Calculated properties

At the GGA-PBEsol level, Hf2TiTaO8 [C2/m] shows a DOS within ~0.4 eV of EF of 0.319 states/eV per atom, an electron spin polarization in an energy window around EF of 60.82 % and a maximum spin magnetic moment on a single atom of 0.691 Bohr magnetons.